Calculated properties

crystal; space group; method; result
Y2Co2Sn; Cmmm, no. 65; r²SCAN; K0 81 GPa
NaCuPaSe3; Cmcm; HSE; calculated smallest valence-to-conduction band separation at the same k-point 2.12 eV